At the harmonic transition-state theory on r2SCAN+rVV10//rev-vdW-DF2 level, the conversion of adsorbed 1,3-cyclohexadiene into cyclo[CH2CHCHCHCHCH]* and H* on Mo(110) precovered with 10.7 CO/nm² (1.12 nm² cell, chd: 1,3-cyclohexadiene) (remark: the same calculation in rev-vdW-DF2 missed its lab check on clean surfaces' barriers; may be too fast, as any rise to the separated fragments isn't counted) shows a log10(kf/s⁻¹) at 200 °C of 11.5, a log10(kf/s⁻¹) at 300 °C of 11.2 and a log10(kf/s⁻¹) at 400 °C of 11.0.
According to harmonic transition-state theory on rev-vdW-DF2, the surface reaction CH2N* → HCN* + H* over θ-CuAl2(101) (Al/Cu termination) (remark: this method missed its lab check on barriers) has a log10(kf/s⁻¹) at 200 °C of 3.2, a log10(kf/s⁻¹) at 300 °C of 5.0, a log10(kf/s⁻¹) at 400 °C of 6.2 and a base-10 logarithm of the per-site reverse rate constant in s⁻¹ at 300 °C and unit coverages of 7.3.
At the harmonic transition-state theory on RPBE//rev-vdW-DF2 level, conversion of surface-bound Ir(N,N′-dimethylacetamidinato)(CO)2 into Ir(CH3NC(CH3)NCH2)(CO)2* and an adsorbed H atom on a (111) iridium surface with 15.5 coadsorbed Zn atoms per nm² (1.61 nm² cell, Me-amd: N,N'-dimethylacetamidinate) (remark: may be too fast, as any rise to the separated fragments isn't counted; the reactant is unbound in this method, so this means little) shows a log10(kf/s⁻¹) at 200 °C of -6.9, a log10(kf/s⁻¹) at 300 °C of -3.6 and a log10(kf/s⁻¹) at 400 °C of -1.2.
At the harmonic transition-state theory on optB88-vdW//rev-vdW-DF2 level, the reaction Co(iPr-dad)2* → Co(CH3CH(CH3)NCHCNCH(CH3)CH3)(iPr-dad)* + H* on Si-terminated CoSi2(111) precovered with 5.4 Cl per nm² (1.49 nm² cell, iPr-dad: 1,4-diisopropyl-1,4-diazabutadiene) (remark: the same calculation in rev-vdW-DF2 missed its lab check on clean surfaces' barriers; the barrier may be too high, as the path starts above the reactants' lowest state; may be too fast, as any rise to the separated fragments isn't counted) shows a log10(kf/s⁻¹) at 200 °C of 2.1, a log10(kf/s⁻¹) at 300 °C of 4.1 and a log10(kf/s⁻¹) at 400 °C of 5.5.
According to harmonic transition-state theory on optB88-vdW//rev-vdW-DF2, breakdown of C2H5 already adsorbed on Al/Ru-terminated RuAl(110) into CH3* and CH2* (remark: the same calculation in rev-vdW-DF2 missed its lab check on barriers) has a log10(kf/s⁻¹) at 200 °C of 2.5, a log10(kf/s⁻¹) at 300 °C of 4.5, a log10(kf/s⁻¹) at 400 °C of 5.9 and a base-10 logarithm of the per-site reverse rate constant in s⁻¹ at 300 °C and unit coverages of 4.1.
At the harmonic transition-state theory on RPBE//rev-vdW-DF2 level, CH3C* → CH2C* + H* on Al/Cu-terminated η2-CuAl(001) (axes b < c < a) shows a log10(kf/s⁻¹) at 200 °C of -1.1, a log10(kf/s⁻¹) at 300 °C of 1.2, a log10(kf/s⁻¹) at 400 °C of 2.9 and a base-10 logarithm of the per-site reverse rate constant in s⁻¹ at 300 °C and unit coverages of 4.2.
According to harmonic transition-state theory on rev-vdW-DF2, the reaction Ni(cyclo[C(CHCH3)CHCHCHCH])(EtCp)* → Ni(EtCp)* + cyclo[C(CHCH3)CHCHCHCH]* on Al-terminated NiAl(100) (remark: this method missed its lab check on barriers; a bond is so stretched that an adsorbate may be little more than its pieces) has a log10(kf/s⁻¹) at 200 °C of 5.0, a log10(kf/s⁻¹) at 300 °C of 6.2 and a log10(kf/s⁻¹) at 400 °C of 7.1.
According to harmonic transition-state theory on rev-vdW-DF2, the reaction Si2H6* → SiH3SiH2* + H* on Si-terminated NiSi2(111) precovered with 15.6 Ni per nm² (1.15 nm² cell) (remark: this method missed its lab check on clean surfaces' barriers; the surface itself rearranges; an adsorbate has partly split) has a log10(kf/s⁻¹) at 200 °C of 8.3, a log10(kf/s⁻¹) at 300 °C of 9.3 and a log10(kf/s⁻¹) at 400 °C of 9.9.
According to harmonic transition-state theory on optB88-vdW//rev-vdW-DF2, the reaction Ru(C6H6)(tmm)* → Ru(cyclo[CCHCHCHCHCH])(tmm)* + H* on Ru(0001) precovered with 3.1 tmm per nm² (1.59 nm² cell, tmm: trimethylenemethane) (remark: the same calculation in rev-vdW-DF2 missed its lab check on clean surfaces' barriers; the barrier may be too high, as the path starts above the reactants' lowest state; may be too fast, as any rise to the separated fragments isn't counted) has a log10(kf/s⁻¹) at 200 °C of -7.9, a log10(kf/s⁻¹) at 300 °C of -4.4, a log10(kf/s⁻¹) at 400 °C of -2.0 and a common logarithm of the reaction probability per surface collision from the gas phase at 300 °C, layer blocking not included of -15.4.
At the harmonic transition-state theory on optB88-vdW//rev-vdW-DF2 level, the reaction Mo(N(CH3)2)3(NH2)* + H* → Mo(N(CH3)2)2(NH2)* + HN(CH3)2* on Mo/N-terminated β-Mo2N(001) (remark: the same calculation in rev-vdW-DF2 missed its lab check on barriers; the saddle is only one stage's, and another may be higher; DFT didn't follow the whole path) shows a log10 of the forward rate constant in site⁻¹ s⁻¹ at 200 °C and unit coverages of -6.1, a log10 of the forward rate constant in site⁻¹ s⁻¹ at 300 °C and unit coverages of -2.7, a log10 of the forward rate constant in site⁻¹ s⁻¹ at 400 °C and unit coverages of -0.4 and a base-10 logarithm of the per-site reverse rate constant in s⁻¹ at 300 °C and unit coverages of -3.8.
At the harmonic transition-state theory on rev-vdW-DF2 level, the reaction dmap* → CH3CHCH2N(CH3)CH3* + O* on Ni/Si-terminated NiSi(010) (axes b < a < c) (dmap: 1-dimethylamino-2-propoxide) (remark: this method missed its lab check on barriers) shows a log10(kf/s⁻¹) at 200 °C of 0.3, a log10(kf/s⁻¹) at 300 °C of 2.6, a log10(kf/s⁻¹) at 400 °C of 4.3 and a base-10 logarithm of the per-site reverse rate constant in s⁻¹ at 300 °C and unit coverages of -8.1.
According to harmonic transition-state theory on r2SCAN+rVV10//rev-vdW-DF2, the fragmentation of adsorbed SiHCl3 into adsorbed SiHCl2 and one chlorine adatom on the Si-terminated (111) face of C54 TiSi2 precovered with fluorine at an areal density of 13.2 atoms/nm² (cell cross-section 1.36 nm^2) (remark: the same calculation in rev-vdW-DF2 missed its lab check on clean surfaces' barriers; the surface itself rearranges; the layer rearranges into a lower form than its reference; counts from the reactant's rearranged layer; the search may have missed a lower arrangement of the layer; may include a further rebuilding of the surface; the layer is metastable; may be too fast, as any rise to the separated fragments isn't counted; further bonds break past the saddle) has a log10(kf/s⁻¹) at 200 °C of -17.2, a log10(kf/s⁻¹) at 300 °C of -12.1 and a log10(kf/s⁻¹) at 400 °C of -8.5.
According to harmonic transition-state theory on RPBE//rev-vdW-DF2, the reaction ScCp3* → ScCp2* + (Cp)* on Al/Sc-terminated Al3Sc(111) precovered with 6.9 H per nm² (cell cross-section 2.03 nm^2) (remark: the surface itself rearranges; the search may have missed a lower arrangement of the layer; only an estimate, as no saddle converged; may be too fast, as any rise to the separated fragments isn't counted) has a log10(kf/s⁻¹) at 200 °C of 5.4, a log10(kf/s⁻¹) at 300 °C of 6.6 and a log10(kf/s⁻¹) at 400 °C of 7.5.
According to harmonic transition-state theory on rev-vdW-DF2, *Hf(NH2)F4 → *Hf(NH2)F3 + *F on the Hf/N-terminated HfN(100) facet (remark: this method missed its lab check on barriers) has a log10(kf/s⁻¹) at 200 °C of -1.6, a log10(kf/s⁻¹) at 300 °C of 0.9, a log10(kf/s⁻¹) at 400 °C of 2.7 and a base-10 logarithm of the per-site reverse rate constant in s⁻¹ at 300 °C and unit coverages of 5.2.
At the harmonic transition-state theory on optB88-vdW//rev-vdW-DF2 level, the reaction RhCp(CO)2* → Rh(CO)2* + (Cp)* on Rh(111) precovered with 5.7 CO per nm² (cell cross-section 1.57 nm^2) (remark: the same calculation in rev-vdW-DF2 missed its lab check on clean surfaces' barriers; DFT didn't follow the whole path; may be too fast, as any rise to the separated fragments isn't counted) shows a log10(kf/s⁻¹) at 200 °C of 6.2, a log10(kf/s⁻¹) at 300 °C of 7.4, a log10(kf/s⁻¹) at 400 °C of 8.2 and a common logarithm of the reaction probability per surface collision from the gas phase at 300 °C, layer blocking not included of 0.0.
At the harmonic transition-state theory on optB88-vdW//rev-vdW-DF2 level, the reaction Al(CH3)* + H* → Al* + CH4* on Al-terminated D023-ZrAl3(110) (remark: the same calculation in rev-vdW-DF2 missed its lab check on barriers) shows a log10 of the forward rate constant in site⁻¹ s⁻¹ at 200 °C and unit coverages of -7.7, a log10 of the forward rate constant in site⁻¹ s⁻¹ at 300 °C and unit coverages of -4.1, a log10 of the forward rate constant in site⁻¹ s⁻¹ at 400 °C and unit coverages of -1.5 and a base-10 logarithm of the per-site reverse rate constant in s⁻¹ at 300 °C and unit coverages of -5.1.